DFT results

## Al₆Li₅H₄ (R-3m)
r²SCAN+rVV10 results
ΔHf: -0.2 eV atom⁻¹

## Li2PtZnGa2 (P-3m1)
r2SCAN results
computed band gap: 0.0 eV

## Al₂Te₃ (aluminum telluride) (Cc)
r2SCAN results
ΔHf: -0.6 eV atom⁻¹
experiment: Al2Te3 (phase not stated): formation enthalpy = -78 kcal/mol (298 K, combustion microbomb calorimetry)

## LiMgPd2Sb2 (P-4m2)
PBE results
crystal density: 6.51 g/cc
decomposition energy ΔEd (compound minus competing phases): 22 meV atom⁻¹
cohesive energy: 3.23 eV atom⁻¹
DOS at the Fermi level: 0.50 per eV per atom

## Cd3ZnAl8Te16 (P-4)
r²SCAN+rVV10 results
magnetic moment: 0.0 μ_B/atom

## Lu3GaO6 (R-3)
DD-r²SCANH with spin-orbit coupling results
computed band gap: 6.8 eV

## GaScCs₂Cl₆ (Fm-3m)
r²SCAN+rVV10 results
magnetic moment: 0.0 μ_B/atom

## Pd₃Sr₃GeP₂ (P-62m)
r2SCAN results
V/N: 23 A^3/atom

## PbPdRhSb (P3m1)
PBEsol results
ω_log: 5.8 meV
London penetration depth λL in the clean limit: 39 nm
superconducting coherence length in the clean limit: 827 nm
electron–phonon coupling constant times mean square phonon energy: 67 meV²

## InMgN (P4/nmm)
r²SCAN+rVV10 results
decomposition energy ΔEd (compound minus competing phases): 41 meV atom⁻¹
DOS at the Fermi level: 0.12 per eV per atom

## BePd₆Er₂ (Fm-3m)
r2SCAN results
ΔHf: -0.9 eV atom⁻¹

## AsO2 (Pnma)
r2SCAN results
computed lowest direct bandgap: 4.64 eV

## La3CuBr3 (Pm-3m)
r²SCAN+rVV10 results
crystal density: 5.39 g/cc
cohesive energy: 4.39 eV atom⁻¹
DOS at the Fermi level: 0.956 per eV per atom

## Mo₄NbHf (P4/mmm)
r2SCAN results
V/N: 17 A^3/atom

## corderoite (Hg₃S₂Cl₂)
r²SCAN, averaged at 300 K results
⟨mh*⟩: 2.605 m_0

## ZrHfMg (P4/nmm)
r²SCAN, at 300 K with vibrations results
V(300 K) from r2SCAN with phonon contributions: 22.83 A^3/atom